Ag₂GaBSe₄ (I4̄) | DFT-r2SCAN | volume: 22 Å³ per atom
PbPdO2 (Imma) | DFT-r2SCAN | percent change of axes for 1 percent of volume (a): 0.11 | percent change of axes for 1 percent of volume (b): 0.10 | percent change of axes for 1 percent of volume (c): 0.79